Calculated properties

bismuthyl nitrate (space group Pcca), scheme: MBD-FI, parts: layers by HSE06+MBD-FI → exfoliation energy in HSE06+MBD-FI 9.1 meV/Å²